At the PBEsol on HSE06 geometries level, interstitial H (charge +1; 0.9 Å into the amorphous SiO2 from the interface; nearest its centre are H at 0.0 Å, O at 1.0 Å and O at 1.7 Å) in a stack of amorphous HfO2 on amorphous SiO2 (remark: atoms' shifts narrowly missed their lab check; one small model of the interface) shows an initial-state O 1s core-level shift (CLS) in binding energy due to the defect for a single atom at 3.5 Å from its centre (lower in value of 2 inequivalent sites there) of 0.39 eV, an initial-state O 1s BE shift due to the defect for the atom with the higher of 2 distinct values 3.5 Å from its center of 0.50 eV and an O 1s ΔBE due to the defect (initial state, single atom, r = 3.6 Å from the defect centre) of 0.28 eV. According to PBEsol on HSE06 geometries, Al on In's site with added H (charge +1; 3.5 Å into the amorphous In2O3 from the interface; nearest its centre are O at 1.5 Å, Al at 1.6 Å and H at 1.6 Å) in a stack of amorphous HfO2 on amorphous In2O3 (remark: atoms' shifts narrowly missed their lab check; one small model of the interface; includes a wider rearrangement of the stack) has an O 1s ΔBE due to the defect (initial state, single atom, r = 1.5 Å from the defect centre) of 1.03 eV, an O 1s ΔBE due to the defect (initial state, single atom, r = 1.8 Å from the defect centre) of -0.33 eV, an O 1s ΔBE due to the defect (initial state, single atom, r = 2.1 Å from the defect centre) of 0.15 eV, an O 1s ΔBE due to the defect (initial state, single atom, r = 2.6 Å from the defect centre) of 0.41 eV, an In 3d ΔBE due to the defect (initial state, single atom, r = 2.9 Å from the defect centre) of 0.30 eV and an O 1s ΔBE due to the defect (initial state, single atom, r = 2.9 Å from the defect centre) of 0.16 eV.